First-principles data

Compound; System; Method; Remark; log10 of the rate coefficient for molecular desorption in s⁻¹ at 150 °C
amorphous SiO2 with 4.1 OH per nm²; "(cyclopentadienyl)trimethoxohafnium adsorbed on a full inhibitor layer of acetic acid (bound by AcOH + OH* → C2H3O2* + H2O; 3.4 per nm²), 1.45 nm² cell"; transition-state theory on optB88-vdW//r2SCAN+rVV10; "not checked against measurements; one patch of a glass that a learned potential made; the slab has a lower form; with estimated vibrations"; 11.7